Calculated properties

Ag$_{2}$CdSnS$_{2}$Se$_{2}$ (space group Fmm2, no. 42) by HLE17 (remark: doubtful) -> orientationally averaged effective hole mass (harmonic average) 0.396 m_e
Cs$_{4}$SSe (space group R-3m, no. 166) by DFT-PBEsol -> Debye temperature from elastic constants 113.3 K
Nb$_{2}$Ni (space group P6$_{3}$/mmc, no. 194) by HSE12s -> calculated band gap 0.00 eV
Ba$_{2}$Y$_{2}$LiAg$_{3}$ (space group I4mm, no. 107), -1.5% uniaxial strain along [001], other dimensions held by DFT-PBEsol (remark: without LO-TO splitting) -> ω$_{max}$(Γ) 299 cm-1
NaBrF2 (space group P63/mmc), -1.5% uniaxial strain along [0001] by PET-MAD-S 1.6 (machine-learned potential) -> volume per atom 18.1 Å3/atom
In$_{4}$AlP$_{5}$ (space group I-4m2, no. 119) by DFT-PBEsol (remark: doubtful) -> ⟨ε$_{∞}$⟩ 10.76, direction-averaged n(0) 3.281
Sr$_{2}$RhAg (space group P4/mmm, no. 123) by HISS (remark: doubtful) -> DOS within ~0.2 eV of E$_{F}$ 0.186 states/eV per atom
RbCa2TaO5 (space group Immm) by DFT-PBEsol -> static dielectric constant ε$_{0}$ 23.2
Ti4AuInN2 (space group P-6m2) by DFT-PBEsol -> enthalpy of formation -1.23 eV per atom
ZrW$_{2}$S$_{2}$Se$_{4}$ (space group C2, no. 5) by rMGGAC -> DOS within ~0.2 eV of E$_{F}$ 0.659 states/eV per atom
TiNi$_{2}$Si (space group P6$_{3}$/mmc, no. 194) by DFT-PBEsol (remark: without LO-TO splitting) -> ω$_{max}$(Γ) 400 cm-1
ZrTi$_{2}$O (space group Cmmm, no. 65) by r2SCAN+rVV10+SOC -> DOS within ~0.2 eV of E$_{F}$ 0.559 states/eV per atom, average Fermi velocity 3.172 10⁵ m/s
Zr$_{3}$Sc$_{3}$Ru$_{2}$Au$_{4}$ (space group I4/mmm, no. 139) by MACE-MPA-0 (machine-learned potential) (remark: without LO-TO splitting) -> ω$_{max}$(Γ) 222 cm-1
TiGeSi$_{2}$O$_{8}$ (space group Immm, no. 71), +1.6% biaxial strain in the (001) plane by DSH -> calculated minimum direct band gap 4.926 eV
La$_{3}$ScO (space group Pm-3m, no. 221) by DFT (r2SCAN) -> calculated density 5.887 g/cm3, average nearest-neighbor distance ⟨d$_{NN}$⟩ 2.776 Å, unit cell dimension a 5.127 Å, ⟨d⟩ from the Sc site to its 12 NNs 3.625 Å
NbRu2In (space group Fm-3m) by DFT (r2SCAN) -> volume per atom 15.9 Å3/atom